We ran r2SCAN+rVV10 shifted to the HSE06 gap on C2H18N8O8P2 (space group P-1) and found that its zero-frequency electronic refractive index is 1.58, its optical dielectric constant is 2.49, its 589 nm refractive index is 1.59, its long-wavelength Δn is 0.126, its optical anisotropy Δn (589 nm) is 0.133 and its Abbe number is 64.

We ran r2SCAN+rVV10 shifted to the HSE06 gap on CrSnSe3 (space group R-3) and found that its refractive index at 589 nm (E ⊥ c) is 3.98 and its n (E ∥ c, λ = 589 nm) is 3.86.